compound; space group; theory; result
TcCd6O8; Fm-3m; DFT-HSE06; calculated minimum vertical gap between the valence and conduction bands 1.01 eV
MnPdAl2; I4/mmm; DFT-r2SCAN; mean atomic volume 14 Å³/atom